Within a mean-field microkinetic model on optB88-vdW//rev-vdW-DF2 (worse than guessing on published processes), thermal atomic layer deposition of TiSi2 from TiCl4 and then SiH2I2 on the silicon-terminated C54-TiSi2(111) surface (doses: 10 Pa for 2 s then 100 Pa for 10 s, with 5 s purges) (remark: this model missed its lab check; saturation is unsure, as dense layers rebuild the surface; no growth of TiSi2; that may be false, as this functional puts deposition too far uphill) is found to have a net growth per cycle of silicon at a deposition temperature of 100 °C of 0.00 atoms/nm², a net growth per cycle of titanium at a deposition temperature of 100 °C of 0.00 atoms/nm², a net growth per cycle of silicon at a deposition temperature of 200 °C of 0.00 atoms/nm², a net growth per cycle of titanium at a deposition temperature of 200 °C of 0.00 atoms/nm², a net growth per cycle of silicon at a deposition temperature of 300 °C of -0.0061 atoms/nm² and a net growth per cycle of titanium at a deposition temperature of 300 °C of 0.00 atoms/nm².
WSi2 thermal ALD (W((CH3)3CN)2(N(CH3)2)2/purge/SiH2Cl2/purge) on tetragonal WSi2(112) with Si termination (doses: 10 Pa for 2 s then 100 Pa for 10 s, with 5 s purges) was studied in a mean-field microkinetic model on r2SCAN+rVV10//rev-vdW-DF2 (worse than guessing on published processes) (remark: this model missed its lab check; growth from the precursor alone may be false; the model has no sink for the precursor's carbon, so any that stays limits growth; saturation is unsure, as dense layers rebuild the surface; no growth of WSi2, with solid Si3N4 favoured; that may be false, as this functional puts deposition too far uphill; not yet steady), where its net growth per cycle of silicon at a deposition temperature of 300 °C equals 0.00 atoms/nm², its net growth per cycle of tungsten at a deposition temperature of 300 °C equals 0.012 atoms/nm², its net growth per cycle of silicon at a deposition temperature of 400 °C equals 0.0099 atoms/nm² and its net growth per cycle of tungsten at a deposition temperature of 400 °C equals 0.00 atoms/nm².